First-principles data

Task: estimate the GGA-PBEsol result for ZrMoSi [Pnma] (+2% biaxial strain in the (100) plane).
Answer: N(E) within ~0.4 eV of EF 0.491 states/eV per atom, strain-induced change in total energy 12.52 meV per atom and mean in-plane stress (negative in compression) 6.016 GPa

Q: What does optPBE-vdW give for monoclinic LaAu₃As₂ [C2/m]?
A: The N(E) within ~0.4 eV of EF is 0.212 states/eV per atom.

Task: estimate the AM05 result for trigonal In₃B₃As₄Sb₂ [P3m1].
Answer: N(E) within ~0.4 eV of EF 0.226 states/eV per atom

Q: What does r²SCAN give for PdCu [Pnma] (remark: doubtful)?
A: The N(E) within ~0.4 eV of EF is 0.639 states/eV per atom.

Q: What does optPBE-vdW give for tetragonal V₃IrRh [I4mm]?
A: The N(E) within ~0.4 eV of EF is 1.028 states/eV per atom.

Q: What does mBEEF give for Pb7In3O2 [Cmmm]?
A: The N(E) within ~0.4 eV of EF is 0.399 states/eV per atom.

Q: What does GGA-PBEsol give for Ni3HgAlGa [Pmmm] (-1% biaxial strain in the (001) plane)?
A: The N(E) within ~0.4 eV of EF is 0.471 states/eV per atom, the strain-induced change in total energy is 1.514 meV per atom and the mean in-plane stress (negative in compression) is -1.906 GPa.

Task: estimate the SOGGA11 result for trigonal TiNb₃S₈ [P-3m1].
Answer: N(E) within ~0.4 eV of EF 0.502 states/eV per atom